DFT results

r2SCAN run on Th [Im-3m] finished: ε2^inter(3 eV) = 13, ε2^inter(5 eV) = 3.4
r²SCAN+rVV10 run on HgBiAs [P3m1] finished: ε2^inter(0.5 eV) = 39, ε2^inter(0.75 eV) = 25, ε2^inter(1 eV) = 24, ε2^inter(1.25 eV) = 32, ε2^inter(1.5 eV) = 40, ε2^inter(2 eV) = 50
r2SCAN run on La8PtZn2 [C2/m] finished: ε2^inter(3 eV) = 8.4, ε2^inter(5 eV) = 5.7
r2SCAN run on Ti2V3Cr [R-3m] finished: ε2^inter(0.5 eV) = 72, ε2^inter(0.75 eV) = 49, ε2^inter(1 eV) = 35, ε2^inter(1.25 eV) = 35, ε2^inter(1.5 eV) = 36, ε2^inter(2 eV) = 34
r2SCAN run on LaZnGa6 [P4/mmm] finished: ε2^inter(0.5 eV) = 73, ε2^inter(0.75 eV) = 44, ε2^inter(1 eV) = 34, ε2^inter(1.25 eV) = 30, ε2^inter(1.5 eV) = 24, ε2^inter(2 eV) = 23
r2SCAN run on Mg3CoAl3Ge2 [P-62m] finished: ε2^inter(0.5 eV) = 17, ε2^inter(0.75 eV) = 8.4, ε2^inter(1 eV) = 7.3, ε2^inter(1.25 eV) = 8.5, ε2^inter(1.5 eV) = 22, ε2^inter(2 eV) = 29
r2SCAN run on Ba2MgAu3Ge4 [P-4m2] finished: ε2^inter(0.5 eV) = 56, ε2^inter(0.75 eV) = 34, ε2^inter(1 eV) = 22, ε2^inter(1.25 eV) = 20, ε2^inter(1.5 eV) = 16, ε2^inter(2 eV) = 10
r2SCAN run on Sr2Pt2Cu [Immm] finished: ε2^inter(0.5 eV) = 20, ε2^inter(0.75 eV) = 20, ε2^inter(1 eV) = 26, ε2^inter(1.25 eV) = 16, ε2^inter(1.5 eV) = 16, ε2^inter(2 eV) = 9.7
r2SCAN run on potarite (PdHg) [P4/mmm] finished: ε2^inter(3 eV) = 8.4, ε2^inter(5 eV) = 7.2
r2SCAN run on Y6MgIn5 [Cmmm] finished: ε2^inter(3 eV) = 11, ε2^inter(5 eV) = 5.0
r2SCAN run on ZrNiBN [P4/nmm] finished: ε2^inter(0.5 eV) = 29, ε2^inter(0.75 eV) = 23, ε2^inter(1 eV) = 17, ε2^inter(1.25 eV) = 17, ε2^inter(1.5 eV) = 18, ε2^inter(2 eV) = 15
r2SCAN run on Mg2NbB6 [P6/mmm] finished: ε2^inter(0.5 eV) = 40, ε2^inter(0.75 eV) = 9.4, ε2^inter(1 eV) = 3.5, ε2^inter(1.25 eV) = 1.7, ε2^inter(1.5 eV) = 1.5, ε2^inter(2 eV) = 3.9
r2SCAN run on Ca2Pt4Zn3In [P-4m2] finished: ε2^inter(0.5 eV) = 64, ε2^inter(0.75 eV) = 50, ε2^inter(1 eV) = 41, ε2^inter(1.25 eV) = 32, ε2^inter(1.5 eV) = 28, ε2^inter(2 eV) = 16
r2SCAN run on SrMg2Au2Ge2 [R-3m] finished: ε2^inter(0.5 eV) = 14, ε2^inter(0.75 eV) = 18, ε2^inter(1 eV) = 17, ε2^inter(1.25 eV) = 15, ε2^inter(1.5 eV) = 12, ε2^inter(2 eV) = 10
r²SCAN+rVV10 run on 1T-titanium(IV) telluride [P-3m1] finished: ε2^inter(0.5 eV) = 11, ε2^inter(0.75 eV) = 25, ε2^inter(1 eV) = 24, ε2^inter(1.25 eV) = 25, ε2^inter(1.5 eV) = 13, ε2^inter(2 eV) = 7.1
r2SCAN run on Au4Ga3 [I4/mmm] finished: ε2^inter(3 eV) = 14, ε2^inter(5 eV) = 5.0